{"compound": "LaIr2B2N", "space_group": "I4/mmm", "system": "+0.8% uniaxial strain along [001]", "method": "DFT (PBEsol)", "mean density of states in a window of roughly ±0.2 eV centred on EF [states/eV per atom]": 0.199, "total energy per atom referenced to zero strain [meV per atom]": 0.622, "uniaxial stress σ (positive in tension) [GPa]": 2.004}
{"compound": "Hf5ZrC2", "space_group": "C2/m, No. 12", "method": "r2SCAN meta-GGA", "calculated band gap Eg [eV]": 0.0}
{"compound": "Ag2MgHgF6", "space_group": "R-3, No. 148", "method": "SCAN+rVV10", "mean atomic volume [A^3/atom]": 13}
{"compound": "NaSrAlH6", "space_group": "F-43m", "method": "HSE06 hybrid DFT", "calculated band gap Eg [eV]": 3.6}
{"compound": "Na2CdSnTe4", "space_group": "I-4, No. 82", "method": "DFT (PBEsol)", "remark": "doubtful", "direction-averaged optical dielectric constant": 6.715, "long-wavelength index of refraction (isotropic average)": 2.591}
{"compound": "TaW3", "space_group": "P4/mmm", "method": "HISS", "mean density of states in a window of roughly ±0.2 eV centred on EF [states/eV per atom]": 0.271, "mean Fermi velocity ⟨vF⟩ [10⁵ m/s]": 8.791}
{"compound": "BaAuAlGe2", "space_group": "I4mm, No. 107", "method": "r2SCAN meta-GGA", "unit cell dimension a [Å]": 4.674, "cell length c [Å]": 10.40, "theoretical density [g cm⁻³]": 7.402, "mean nearest-neighbour distance [Å]": 2.805}
{"compound": "ScInS3", "space_group": "P21/m", "system": "on the lattice of ScInSe3", "method": "DFT (PBEsol)", "static dielectric constant": 12}
{"compound": "MnFe2Ni3", "space_group": "P4/mmm, No. 123", "method": "MS1", "mean density of states in a window of roughly ±0.2 eV centred on EF [states/eV per atom]": 0.671, "spin polarization around the Fermi energy [%]": -60.54, "largest on-site spin moment [μB]": 3.683}
{"compound": "SrNi2F6", "space_group": "P-31m", "method": "r²SCAN0", "largest on-site spin moment [μB]": 1.820}
{"compound": "MgRhAl", "space_group": "P-62m, No. 189", "method": "PET-MAD-S 1.6 (machine-learned potential)", "ΔHf [eV atom⁻¹]": -0.6}
{"compound": "Mn2ReFeB4", "space_group": "Pm, No. 6", "method": "PET-OMat-S (machine-learned potential)", "ΔHf [eV atom⁻¹]": -0.4}
{"compound": "MgSc2Cd", "space_group": "P4/mmm, No. 123", "method": "r2SCAN meta-GGA", "mean density of states in a window of roughly ±0.2 eV centred on EF [states/eV per atom]": 1.055, "mean Fermi velocity ⟨vF⟩ [10⁵ m/s]": 2.516, "intraband plasma frequency ωp (isotropic average) [eV]": 3.491, "in-plane Drude plasma frequency [eV]": 3.069, "intraband plasma frequency ωp (E ∥ c) [eV]": 4.210, "direction-averaged ρλ [10⁻¹⁶ Ω m²]": 12.32}
{"compound": "Cs2VI3F", "space_group": "Immm, No. 71", "method": "r2SCAN meta-GGA", "total magnetic moment per atom [μ_B/atom]": 0.4}
{"compound": "Li2ScBS4", "space_group": "I-4, No. 82", "system": "same cell size and shape as Li2AlBS4", "method": "HSE06 hybrid DFT", "remark": "without LO-TO splitting", "highest phonon wavenumber at q = 0 (without LO–TO splitting) [cm⁻¹]": 663}
{"compound": "TiAlH6", "space_group": "R-3, No. 148", "system": "same cell size and shape as CrAlH6", "method": "DFT (PBEsol)", "remark": "without LO-TO splitting", "highest phonon wavenumber at q = 0 (without LO–TO splitting) [cm⁻¹]": 1796}
{"compound": "CoNiZn2", "space_group": "P4/mmm", "method": "r²SCAN+rVV10", "total magnetic moment per atom [μ_B/atom]": 0.4}
{"compound": "SrBiAsO6", "space_group": "P312", "method": "r²SCAN+D3(BJ)", "ΔHf [eV atom⁻¹]": -1.7}
{"compound": "Cu2ZnCl4", "space_group": "I-42m", "method": "HSE06 hybrid DFT", "calculated band gap Eg [eV]": 3.1}
{"compound": "platinum", "space_group": "Fm-3m, No. 225", "system": "+2% uniaxial strain parallel to [111]", "method": "DFT (PBEsol)", "phonon-limited in-plane resistivity ρab at 300 K [μΩ cm]": 7.772, "300 K lattice-scattering resistivity along c [μΩ cm]": 8.799, "λe-ph": 0.555, "electron mean free path λ (300 K) [nm]": 5.830, "observed": "unstrained Pt (Fm-3m): resistivity 10.5 μΩ cm (bulk value), electron–phonon coupling constant 0.6 (empirical, from tunnelling, Tc and specific heat); unstrained Pt (face-centered cubic, Fm-3m): resistivity 10.6 μΩ cm"}
{"compound": "Na2HgS2", "space_group": "I4/mmm, No. 139", "method": "DFT (PBEsol)", "mean atomic volume [A^3/atom]": 26}
{"compound": "Cs2Y2S3Te", "space_group": "P3m1", "method": "MACE-MPA-0 (machine-learned potential)", "mean atomic volume [A^3/atom]": 32}
{"compound": "β-cristobalite silicon(IV) oxide", "space_group": "I-42d, No. 122", "system": "+3% [100] uniaxial strain, lateral dimensions fixed", "method": "RS-DDH", "calculated band gap Eg [eV]": 10.1, "observed": "unstrained SiO2 (phase not stated): band gap 9.0 eV (indirect)"}
{"compound": "GeSi3", "space_group": "Pmmn", "system": "+1.5% biaxial strain in the (001) plane", "method": "MACE-MPA-0 (machine-learned potential)", "total energy per atom referenced to zero strain [meV per atom]": 3.610, "mean biaxial stress (tension positive) [GPa]": 1.812}
{"compound": "NiAgCu2", "space_group": "I-4m2, No. 119", "method": "r2SCAN meta-GGA", "mean density of states in a window of roughly ±0.2 eV centred on EF [states/eV per atom]": 0.450, "mean Fermi velocity ⟨vF⟩ [10⁵ m/s]": 5.994, "intraband plasma frequency ωp (isotropic average) [eV]": 6.132, "in-plane Drude plasma frequency [eV]": 6.037, "intraband plasma frequency ωp (E ∥ c) [eV]": 6.319, "direction-averaged ρλ [10⁻¹⁶ Ω m²]": 8.604}
{"compound": "Al3B2P3As2", "space_group": "R3m, No. 160", "system": "biaxial ε∥ = -0.75%, (0001) plane", "method": "DFT (PBEsol)", "mean atomic volume [A^3/atom]": 17}
{"compound": "CaAu2GaAl", "space_group": "I-4m2, No. 119", "method": "r²SCAN+SOC", "mean density of states in a window of roughly ±0.2 eV centred on EF [states/eV per atom]": 0.434}
{"compound": "niobium diboride", "space_group": "I4_1/amd, No. 141", "method": "LAK", "mean atomic volume [A^3/atom]": 9}
{"compound": "BSiPN4", "space_group": "R3, No. 146", "method": "r²SCAN+rVV10", "CBM effective mass [m0]": 1.53}
{"compound": "orthorhombic vanadia", "space_group": "Pmmn, No. 59", "method": "optPBE-vdW", "lowest ω_opt(Γ) (< 0 if imaginary) [cm⁻¹]": 57.72}
{"compound": "HfPb2GeO8", "space_group": "Pmmm", "method": "r²SCAN+rVV10", "mean atomic volume [A^3/atom]": 12}
{"compound": "Ta4GaSi", "space_group": "I422", "method": "BEEF-vdW", "mean density of states in a window of roughly ±0.2 eV centred on EF [states/eV per atom]": 0.558}